Computed values

Q: What does rev-vdW-DF2 give for atomic O adsorbed on Rh(111) precovered with 11.9 O per nm² (1.01 nm² cell)?
A: The net adsorbate charge (Bader partitioning of the electron density) is -0.66 e, the ΔWF on adsorption is -0.02 eV and the largest harmonic frequency of the adsorbed species is 536 cm^-1.

Task: estimate the HSE06//r2SCAN+rVV10 result for initially bare AlN(10-10), after adsorbing 4.3 Cl per nm² (0.93 nm² cell) (remark: a rebuilt layer, which a real surface needn't reach).
Answer: valence band edge of the top half of the slab, referenced to the vacuum level -7.04 eV and lowest unoccupied eigenvalue of the upper half of the slab, aligned to the vacuum level -3.82 eV